When Zn on Ga's site with added H near the interface of Si3N4 on the polar faces of GaN (interface 1 (Si3N4 on Ga-polar GaN(0001)), 3.5 Å into the GaN) is calculated with HISS (remark: one site in one model; shallow levels aren't counted; its depth differs with its charge), the q (E_VBM ≤ E_F ≤ E_CBM, GaN) is 0.00 e.